First-principles data

According to HSE, the neutral F interstitial (F_i) in In3Sc5N8 (Cmmm) (32-atom supercell, elemental reference states) (remark: doubtful: it includes the strain energy of another functional's geometry) has a formation energy of 2.2 eV.
At the GGA-PBEsol level, a neutral Pt-site vacancy (VPt) (site 4 of 5) in Pt14MoNb (P4/mmm) (32-atom supercell, elemental reference states) shows a formation energy of 1.5 eV.
At the SCAN+rVV10 level, a neutral Pt-site vacancy (VPt) in PtCaSr (F-43m) (48-atom supercell, elemental reference states) (remark: doubtful: it includes the strain energy of another functional's geometry) shows a formation energy of 2.7 eV.
At the r²SCAN level, a neutral Ca-site vacancy (VCa) in Au4YCa3 (Im-3m) (32-atom supercell, elemental reference states) shows a formation energy of 2.2 eV.
At the r²SCAN level, a neutral Ba vacancy in Ba2LiOsO6 (Fm-3m) (40-atom cell, from the pure elements) (remark: doubtful: two programs disagree under PBEsol) shows a formation energy of 7.1 eV.
At the rev-vdW-DF2 level, a neutral Pt-site vacancy (VPt) (site 1 of 3) in SnAl3Pt4La2 (P-4m2) (30-atom supercell, elemental reference states) (remark: doubtful: it includes the strain energy of another functional's geometry) shows a formation energy of 2.0 eV.
At the GGA-PBEsol level, a neutral In-on-Zr antisite in ZrInAl2 (I-4m2) (36-atom cell, from the pure elements) shows a formation energy of 3.1 eV.
According to MACE-MPA-0 (machine-learned potential), neutral antisite Al on the Si sublattice (AlSi) in Al4PtSi (R-3m) (24-atom supercell, elemental reference states) has a formation energy of 0.5 eV.
According to GGA-PBEsol, a neutral As-site vacancy (VAs) (site 1 of 3) in In2PAs (Pm) (24-atom supercell, elemental reference states) has a formation energy of 2.3 eV.
According to GGA-PBEsol, a neutral Ga-site vacancy (VGa) in Ga2ZnRhSc4 (R-3m) (32-atom supercell, elemental reference states) has a formation energy of 2.0 eV.
According to r²SCAN, the neutral B interstitial (B_i) in NbTiC2 (P4/mmm) (32-atom supercell, elemental reference states) has a formation energy of 2.8 eV.
According to PET-OMat-S (machine-learned potential), a neutral Ru-site vacancy (v_Ru) (site 1 of 3) in Ru5VSc4 (P4/mmm) (40-atom supercell, elemental reference states) has a formation energy of 0.9 eV.
According to HSE, a neutral Ag vacancy (5-fold site) in Sr2Ag3AlSn4 (P-4m2) (30-atom cell, from the pure elements) (remark: doubtful: it includes the strain energy of another functional's geometry) has a formation energy of 0.6 eV.
At the r²SCAN level, a neutral S-site vacancy (VS) (site 4 of 4) in Cd2MgS2Se (Cm) (36-atom supercell, elemental reference states) shows a formation energy of 3.6 eV.
According to LDA, a neutral Au vacancy in AuAg5In2 (Pbam) (32-atom cell, from the pure elements) (remark: doubtful: it includes the strain energy of another functional's geometry) has a formation energy of 1.2 eV.
According to HSE, a neutral In-on-Al antisite (site 2 of 2) in In5Al3N8 (Pm) (32-atom cell, from the pure elements) has a formation energy of 3.4 eV.
According to HSE, a neutral Br vacancy in CsInBr3 (R-3) (30-atom cell, from the pure elements) (remark: doubtful: it includes the strain energy of another functional's geometry) has a formation energy of 2.2 eV.
At the HSE level, a neutral Rh interstitial in ZrRhAl5 (P4/mmm) (28-atom cell, from the pure elements) (remark: doubtful: it includes the strain energy of another functional's geometry) shows a formation energy of -1.8 eV.
According to PET-OMat-S (machine-learned potential), a neutral native Nb interstitial (Nb_i) in Ni5Nb3Sb5 (C2) (26-atom supercell, elemental reference states) has a formation energy of 0.2 eV.
At the HSE level, a neutral Zn-site vacancy (VZn) in ZnSr2O3 (Immm) (30-atom supercell, elemental reference states) shows a formation energy of 4.2 eV.
According to GGA-PBEsol, a neutral O-site vacancy (VO) (site 1 of 3) in ZnO (R3m) (24-atom host supercell, O-rich regime) has a formation energy of 3.9 eV.
According to vdW-DF-cx, a neutral Se-site vacancy (VSe) in Pb2SSe (P4/nmm) (32-atom supercell, elemental reference states) (remark: doubtful: it includes the strain energy of another functional's geometry) has a formation energy of 2.4 eV.
At the LDA+SOC level, a neutral Se-site vacancy (VSe) in Sn2PbSSe2 (I4/mmm) (30-atom supercell, elemental reference states) (remark: doubtful: it includes the strain energy of another functional's geometry) shows a formation energy of 2.3 eV.
At the HSE level, a neutral Cu-site vacancy (VCu) in Sn4Cu3CaO12 (Im-3) (40-atom supercell, elemental reference states) (remark: doubtful: it includes the strain energy of another functional's geometry) shows a formation energy of 5.0 eV.